DFT results

Calculations on Bi<sub>2</sub>SbAsSe<sub>2</sub>Te<sub>4</sub> (space group Pm, no. 6) with r2SCAN+rVV10 yield a ΔH<sub>mix</sub> relative to BiSbSeTe<sub>2</sub> (P2/m) and BiAsSeTe<sub>2</sub> (P2/m) of -0.568 meV/atom.